{"formula": "Pb2HfO4", "sg": "P4_2/mbc, tetragonal", "xc": "r²SCANh, of the electrons alone, at long wavelengths", "optical birefringence": 0.051, "real part of the refractive index": 2.127}
{"formula": "pseudobrookite-type MgTi2O5", "xc": "r²SCAN, of the electrons alone, at long wavelengths", "optical birefringence": 0.134, "real part of the refractive index": 2.167, "measured": "refractive index 2.23 (at 589 nm, greatest principal value)"}
{"formula": "MgFeP2O7", "sg": "P-1, triclinic", "xc": "HSE06, on the structure from r²SCAN+U, of the electrons alone, at long wavelengths", "optical birefringence": 0.033, "real part of the refractive index": 1.667}
{"formula": "Sr2Zr7O16", "sg": "P-1", "xc": "r²SCAN, of the electrons alone, at long wavelengths", "optical birefringence": 0.032, "real part of the refractive index": 2.140}